First-principles data

formula  method  remark  bond dissociation energy at 0 K [eV]
gas-phase dissociation TiCp(OH)3 → TiCp(OH)2 + OH  B2GP-PLYP-D3(BJ)//ωB97X-D3(BJ)  not checked against measurements  4.11
fragmentation of GaO into gallium and oxygen atoms in the vapor phase  B2GP-PLYP-D3(BJ)//ωB97X-D3(BJ)  not checked against measurements  3.99